Calculated properties

[DFT (PBEsol)] rhombohedral CuCo2Ru (space group R3m, no. 160), Mn dopant on a Co site (Mn(Co)) (site 4 of 4), 25% Mn doping (remark: doubtful): density of states within about 0.4 eV of the Fermi level = 1.093 states/eV per atom, spin polarisation near the Fermi level = -28.27 %, net spin moment of the cell = 3.833 μB, largest spin moment on one atom = 1.654 μB
[r²SCAN-L] tetragonal AuBe12 (space group I4/mmm, no. 139), Ag dopant on an Au site (Ag(Au)), substitution level 1/4: density of states within about 0.4 eV of the Fermi level = 0.245 states/eV per atom
[DFT (r2SCAN)] B2 PdMn (space group Pm-3m, no. 221), Pt dopant on a Pd site (Pt(Pd)), substitution level 1/16: density of states within about 0.4 eV of the Fermi level = 0.466 states/eV per atom, net spin moment of the cell = 0.000 μB, largest spin moment on one atom = 4.176 μB
[DFT (PBEsol)] tetragonal MoCs2Cl4Br2 (space group I4/mmm, no. 139), K dopant on a Cs site (K(Cs)), substitution level 1/8: density of states within about 0.4 eV of the Fermi level = 0.423 states/eV per atom, spin polarisation near the Fermi level = 99.54 %, net spin moment of the cell = 8 μB, largest spin moment on one atom = 1.422 μB
[r²SCAN+rVV10] cubic Fe11Si5 (space group Pm-3m, no. 221), Li dopant on a Si site (Li(Si)) (site 2 of 3), substitution level 1/10: density of states within about 0.4 eV of the Fermi level = 0.694 states/eV per atom, largest spin moment on one atom = 2.713 μB
[hybrid DFT (HSE06)] tetragonal Al3Ir4Hf (space group P4/mmm, no. 123), neutral vacant Hf site (Va(Hf)), 32-atom simulation cell: density of states within about 0.4 eV of the Fermi level = 0.222 states/eV per atom
[hybrid DFT (HSE06)] A15 PdV3, Ag dopant on a Pd site (Ag(Pd)), substitution level 1/8: density of states within about 0.4 eV of the Fermi level = 0.900 states/eV per atom
[hybrid DFT (HSE06)] Ba2Pd4SnSb3 (space group C222), Pt substituting for Pd (site 2 of 3), 1 in 12: density of states within about 0.4 eV of the Fermi level = 0.422 states/eV per atom
[DFT-LDA] BaSr4InAl5 (space group P-6m2): density of states within about 0.4 eV of the Fermi level = 0.602 states/eV per atom
[DFT (r2SCAN)] TmBi2O4Cl (space group P4/mmm), neutral Cl vacancy, 32-atom cell (remark: doubtful: the cells may be in different spin or electronic states, so their differences needn't come from the stated change): density of states within about 0.4 eV of the Fermi level = 0.317 states/eV per atom, spin polarisation near the Fermi level = -91.69 %, net spin moment of the cell = 7.355 μB, largest spin moment on one atom = 1.824 μB
[hybrid DFT (HSE06)] tetragonal BiAu2Sr2 (space group P4/mbm, no. 127), Cu dopant on an Au site (Cu(Au)), substitution level 1/12: density of states within about 0.4 eV of the Fermi level = 0.437 states/eV per atom
[hybrid DFT (HSE06)] CaIrO3 (space group Pnma): density of states within about 0.4 eV of the Fermi level = 0.337 states/eV per atom
[DFT (r2SCAN)] HfTaNb4N6 (space group P-6m2): density of states within about 0.4 eV of the Fermi level = 0.230 states/eV per atom
[DFT (PBEsol)] Heusler MnCo2Si (space group Fm-3m), Ru substituting for Mn, 1 in 8: density of states within about 0.4 eV of the Fermi level = 0.504 states/eV per atom, spin polarisation near the Fermi level = 18.16 %, net spin moment of the cell = 39.53 μB, largest spin moment on one atom = 2.943 μB
[hybrid DFT (HSE06)] tetragonal Bi4Ag3YBa2 (space group P-4m2, no. 115), neutral vacant Ba site (Va(Ba)), 30-atom simulation cell: density of states within about 0.4 eV of the Fermi level = 0.237 states/eV per atom
[DFT (r2SCAN)] tetragonal Zn4AgBa2Ge3 (space group P-4m2, no. 115), Mg dopant on an Ag site (Mg(Ag)), substitution level 1/4: density of states within about 0.4 eV of the Fermi level = 0.313 states/eV per atom